Compound	Space group	System	Method	Relative change in volume ΔV/V0 [%]
rutile O2V	-	under 10 GPa pressure	r2SCAN	-3.464
HfMoN2	P-6m2	under 3 GPa pressure	PBEsol	-0.936